Task: estimate the PBE0-D3(BJ) on r2SCAN+rVV10 geometries result for the reaction Se-Se + HCl → Se-Cl + H-Se of one molecule with one Se-Se bond in amorphous As$_2$Se$_3$ network (d(Se–Se) = 2.36 Å, site selected for a low-lying TS, attacked Se (1 Se + 1 As), leaving Se (1 Se + 1 As, at 99° to the bond)) (remark: barely checked against measurements; a learned potential made the glass; other bonds change too; probably about 0.2 eV too low, to judge by coupled cluster on molecules; the highest of 2 saddles; a higher saddle may lie on the way).
Answer: relative TS energy ΔE$_{TS}$ (w.r.t. the gas-phase reactant and guest-free glass) 1.01 eV and E$_a$ (from the molecule's lowest state next to the bond) 0.90 eV

Q: What does PW6B95-D3(BJ)//ωB97X-D3(BJ) give for the gas-phase oxidative addition Pt(CH3)2(cod) + H2S → PtH(CH3)2(cod)(SH) (cod: 1,5-cyclooctadiene) (remark: the same calculation in ωB97M-V missed its lab check on activation energies; part of the path wasn't followed, so the barrier may be higher)?
A: The Δ‡H at 298 K (singlet PES, referenced to separated reactants) is 85.5 kJ mol⁻¹.

Q: What does HSE06 give for the Zn-Ga pair ($\mathrm{Zn_{Al}}$–$\mathrm{Ga_{Al}}$) in wurtzite aluminum nitride in P6$_3$mc, no. 186 (charge +1, spin 1, about Cs symmetry, nucleus: N with 3 Al at 1.87 to 1.91 Å and 1 Zn at 1.93 Å, 3.27 Å from the atom with the most spin, mean of 2 alike)?
A: The isotropic ¹⁴N hfcc is 2.22 MHz, the dipolar hyperfine coupling T of ¹⁴N (A∥ = A$_{iso}$ + 2T) is 3.76 MHz, the quadrupolar coupling constant C$_Q$ for nitrogen-14 is 1.77 MHz, the asymmetry parameter of the electric-field-gradient (EFG) tensor is 0.19, the site spin magnetisation (Voronoi-cell integration) is 0.174 electrons and the s-orbital spin population in the atom's PAW sphere is 0.004 electrons.

Q: What does r²SCAN give for an O atom (bonded to 2 Ga and 2 Zn; 2.96 Å from the defect) at an O vacancy holding one H (charge +1; as H on metal; the missing O was bonded to 2 Ga and 1 Zn; nearest metals Ga at 1.8 Å, Zn at 2.0 Å, Ga at 3.1 Å, Ga at 3.5 Å and Zn at 3.6 Å) in amorphous oxide of Ga and Zn in the atomic ratio 1:1 (remark: not checked against measurements; a learned potential made the glass; without the cell's charged background, about 0.2 eV higher per unit of positive charge; with the core hole its sign may differ)?
A: The O 1s binding energy shift in the initial-state approximation, relative to the O mean in the pristine film is 0.38 eV and the change in the atom's initial-state O 1s binding energy on introducing the defect is -0.18 eV.

Q: What does r²SCAN give for Si diffusing along the Σ11 (113)[1-10] STGB of fcc Rh (remark: this method missed its lab check)?
A: The energy penalty for substitutional occupancy by Si relative to its most stable state there is 0.00 eV, the relative energy of the substitutional Si–vacancy pair on Rh sites, referenced to the most stable Si state there is 1.39 eV and the E(Si interstitial or interstitialcy) − E(most stable Si state there) is 0.98 eV.

Task: estimate the rev-vdW-DF2 result for the band of the symmetric C-H stretch of CH3 bonded to C (2 modes per cell) at the reacting site after the step ZnEt* → Zn* + Et* (earlier: ZnEt2 dissociates at its bond to Et) on Ir(111) (clean) (1.0 nm² surface cell) (remark: such values missed their lab check in r2SCAN+rVV10; the product may have lower forms).
Answer: intensity-weighted average harmonic wavenumber 2871 cm^-1

Task: estimate the LC-ωPBE-D3(BJ)/SMD//B3LYP-D4 result for Si–O bond cleavage in Si(OSiH$_3$)F$_2$-OSiH$_3$ (a cluster model of SiO$_2$) by HF$_2$⁻ in aqueous solution (1 additional explicit water molecule(s), 1 M etchant, competing associative route other than the lowest path found) (remark: this method missed its lab check; with so few waters the barrier may be far off).
Answer: ΔG‡(25 °C, largest rise from reactants or any earlier minimum) 47.8 kJ mol⁻¹

Task: estimate the harmonic transition-state theory on rev-vdW-DF2 result for the reaction ScI3* + SiH3* → ScI2* + SiH3I* on Sc/Si-terminated ScSi(010) (axes c < a < b) (remark: this method missed its lab check on barriers; the barrier may be too low, as DFT didn't follow the whole path; the path's real top is probably higher; only an estimate, as no saddle converged).
Answer: log₁₀(k$_1$/s⁻¹), forward step, per site with θ = 1 for each adsorbed reactant, T = 200 °C -4.0, log₁₀(k$_1$/s⁻¹), forward step, per site with θ = 1 for each adsorbed reactant, T = 300 °C -1.0 and log₁₀(k$_1$/s⁻¹), forward step, per site with θ = 1 for each adsorbed reactant, T = 400 °C 1.2

Task: estimate the r²SCAN result for a single interstitial Sb atom in a-W$_4$N (largest-void insertion with ionic relaxation, mean of the per-site values) (remark: a learned potential made the glass).
Answer: Bader charge of Sb at the transition state of the easiest hop -0.38 e, volume assigned to antimony by Bader partitioning at the transition state of the lowest-activation-energy hop 20.3 Å^3, Sb magnetic moment at the saddle point of the easiest hop 0 Bohr magnetons and distance between Sb and the closest neighboring atom at the saddle point of the lowest-barrier jump 2.57 angstrom

Task: estimate the ωB97M-V/SMD//B3LYP-D4 result for the aqueous oxidation of the Ge-Ge bond of GeH3-GeH3 (a cluster model of germanium) by H2O2 with F⁻ (3 further explicit waters, etchant at 1 mol/L, its parts already together, one-step oxidation) (remark: this method missed its lab check; ωB97M-V's barriers for Ge and SiGe are far above those from measured etch rates).
Answer: ΔG‡(25 °C, largest rise from reactants or any earlier minimum) 164.6 kJ mol⁻¹ and per-bond log10 TST rate (rate in s⁻¹) for 1 M preassociated etchant at T = 25 °C -16.0

Q: What does r²SCAN give for interstitial Mn in TiTaN2 in I41/amd (an ordered alloy) (remark: not checked against measurements)?
A: The E$_{sol}$(Mn) vs. bulk Mn is 5.81 eV.

Q: What does PBEsol on HSE06 geometries give for Al on Zr's site next to Ge on Zr's site in monoclinic ZrO2 in P21/c (charge 0, spin 1/2, about C1 symmetry, nucleus: O with 1 Ge at 1.80 Å and 2 Zr at 2.26 to 2.32 Å, 2.45 Å from the atom with the most spin) (remark: a lower, rearranged state exists)?
A: The ¹⁷O isotropic hyperfine coupling constant is -23.1 MHz, the electron–nuclear dipolar coupling constant T for ¹⁷O (A∥ = A$_{iso}$ + 2T) is -28.2 MHz, the electric quadrupole interaction constant eQV_zz/h of O-17 is -5.20 MHz and the site spin magnetisation (Voronoi-cell integration) is 0.176 electrons.

Task: estimate the HSE06 result for In on Al's site near the interface of Al2O3 on As-terminated In0.5Ga0.5As(001) (depth 1.3 Å into a-Al$_2$O$_3$ above interface 1, the upper In$_{0.5}$Ga$_{0.5}$As(001) face with As termination, bonded to 4 O) (remark: one site in one model; shallow levels aren't counted).
Answer: stable charge state q for E$_F$ anywhere in the In$_{0.5}$Ga$_{0.5}$As band gap 0.00 e

Task: estimate the LAK on r2SCAN geometries result for an O atom (bonded to 1 In and 3 Ga at 1.92 to 2.17 Å) in amorphous oxide of In and Ga in the atomic ratio 1:5 (pristine structure from quench run 7) (remark: such values missed their lab check; a learned potential made the glass).
Answer: oxygen-17 quadrupolar coupling C_Q 3.05 MHz

Task: estimate the r²SCAN result for the Ar interstitial in GaAl$_7$N$_8$ in Cm, no. 8 (alloy with ordered site occupancies) (remark: the guest may have taken a host atom's site).
Answer: nearest-neighbour Ar–Al distance, charge state +3 2.42 angstrom

Q: What does r²SCAN give for boron arsenide (BAs) in F-43m, no. 216 ([100] tensile test under a steady hydrostatic tensile preload of 2 GPa, otherwise free to deform, stress and strain zeroed after preloading)?
A: The frequency of the softest non-translational phonon mode in a small supercell under 27.5% tensile strain (negative values denote imaginary modes) is 3.24 THz.

Q: What does BEEF-vdW on rev-vdW-DF2 geometries give for an ordered monolayer of the alkyne C14H26 (Ge-H* + R-C≡CH → Ge-CH=CHR*, R = dodecyl) on H-passivated Ge(111) surface with one H per top-layer Ge (remark: this kind of calculation missed its lab check)?
A: The grafting density σ with the lower energy per molecule (tested at 3.61 and 4.81) is 4.81 molecules/nm².

Q: What does r²SCAN give for niobium trialuminide (NbAl$_3$) in I4/mmm, no. 139 (D0₂₂, shear (110)/[1-10], all other stress components relaxed)?
A: The E$_{strain}$ at shear strain γ = 1.4% is 0.8 meV per atom, the E$_{strain}$ at shear strain γ = 3.5% is 5.0 meV per atom, the E$_{strain}$ at shear strain γ = 7% is 19.9 meV per atom, the E$_{strain}$ at shear strain γ = 10.5% is 44.4 meV per atom, the E$_{strain}$ at shear strain γ = 14% is 77.4 meV per atom and the E$_{strain}$ at shear strain γ = 17.5% is 117.5 meV per atom.

Task: estimate the harmonic transition-state theory on r2SCAN+rVV10//rev-vdW-DF2 result for the reaction of adsorbed H$_2$O with adsorbed chlorine to form adsorbed HCl and adsorbed OH on Al/Cu-terminated θ-CuAl$_2$(101) (remark: the same calculation in rev-vdW-DF2 missed its lab check on barriers).
Answer: log₁₀(k$_1$/s⁻¹), forward step, per site with θ = 1 for each adsorbed reactant, T = 200 °C 5.7, log₁₀(k$_1$/s⁻¹), forward step, per site with θ = 1 for each adsorbed reactant, T = 300 °C 6.9, log₁₀(k$_1$/s⁻¹), forward step, per site with θ = 1 for each adsorbed reactant, T = 400 °C 7.8 and log10 of the reverse rate constant in s⁻¹ at 300 °C, per site at unit coverages 11.9

Task: estimate the HSE06 result for a regular Si-Si bond with added O near the interface of SiO2 on Si(001) (0.2 Å into the amorphous SiO2 from interface 2) (remark: one site in one model).
Answer: spin-only total magnetic moment of the supercell, charge state -2 0.00 Bohr magnetons, shortest interatomic distance from the O atom to a bonded neighbour, Si, charge state -2 1.582 angstrom and intrinsic atomic orbital charge, O atom, q = -2 -0.96 e

Q: What does HSE06 give for missing O atom with F added, near the boundary of amorphous SiO$_2$ on amorphous InGaZnO$_4$ (0.1 Å into the a-SiO$_2$ from interface 2) (remark: one site in one model)?
A: The spin-only total magnetic moment of the supercell, charge state +1 is 0.00 Bohr magnetons, the shortest interatomic distance from the F atom to a bonded neighbour, Si, charge state +1 is 1.637 angstrom and the intrinsic atomic orbital charge, F atom, q = +1 is -0.54 e.

Task: estimate the BEEF-vdW on rev-vdW-DF2 geometries result for an ordered monolayer of the phosphonic acid C12H27O3P (R-PO(OH)2 → RPO3H* + H*, R = dodecyl, H* on a surface anion) on bare GaN(10-10) (3.04 molecules per nm², 1 per cell) (remark: this kind of calculation missed its lab check; such changes were mostly too negative; protons moved, so the layer isn't quite the equation's product).
Answer: coating-induced work function change Δφ from the vacuum level shift under flat-band conditions 0.65 eV

Q: What does rev-vdW-DF2 give for the AlH$_2$(acac)* → AlH$_2$* + acac* step on the Al-terminated (10-11) facet of Ni$_2$Al$_3$ (acac: acetylacetonate) (remark: this method puts whole depositions too far uphill; a bond is so stretched that an adsorbate may be little more than its pieces)?
A: The reaction energy with each species adsorbed separately is 0.34 eV.

Task: estimate the TASK result for V_As near the In$_{0.5}$Ga$_{0.5}$P/GaAs(001) interface, with the In$_{0.5}$Ga$_{0.5}$P pseudomorphic (2.1 Å inside the GaAs layer from interface no. 1, 4-fold Ga coordination) (remark: one site in one model; a metastable level in HSE06; the defect moves or rebonds away from this site; includes a wider rearrangement of the stack; not converged with the cell's size; the same calculation in HSE06 missed its lab check).
Answer: thermodynamic charge-state transition energy (-2/-3) from the valence band top of GaAs 0.55 eV